Formula & Space group & Case & Method & Remark & Result \\
\hline
Y$_{3}$PdZn$_{2}$ & P4/mmm & - & MACE-MPA-0 (machine-learned potential) & - & enthalpy of formation -0.55 eV/atom \\
NbWCr$_{2}$ & Fm$\bar{3}$m & - & LDA & - & calculated band gap E$_{g}$ 0.00 eV \\
Ag$_{2}$Cu$_{3}$In & P$\bar{6}$2m & - & PET-MAD-S 1.6 (machine-learned potential) & - & Hill-averaged shear modulus G$_{H}$ 31.89 GPa; Hill-averaged Young's modulus 86.81 GPa; elastic stiffness coefficient c$_{11}$ 140.6 GPa; elastic stiffness coefficient c$_{12}$ 94.70 GPa; elastic stiffness coefficient c$_{13}$ 72.71 GPa; elastic stiffness coefficient c$_{33}$ 177.1 GPa \\
Na2AlGaTe4 & I-42m & - & r²SCAN+D3(BJ)-ATM & - & conduction-band effective mass 0.27 m_0 \\
Y3Au2In & P4/mmm & +2% biaxial strain in the (100) plane, other dimensions held & HSE06 & without LO-TO splitting & top zone-centre optical mode 159 cm⁻¹ \\
BaSrHf3S8 & Cm & - & LDA & doubtful & orientationally averaged effective hole mass (harmonic average) 1.522 m_0 \\
SrIn$_{2}$O$_{4}$ & P2$_{1}$ & - & r²SCAN & - & enthalpy of formation -2.08 eV/atom \\
ErMnNi4 & F-43m & - & r²SCAN & - & density of states N(E) averaged over approximately E$_{F}$ ± 0.2 eV 0.738 states/eV per atom; electron spin polarization in an energy window around E$_{F}$ -66.66 %; highest spin moment of any atom 4.056 μ_B \\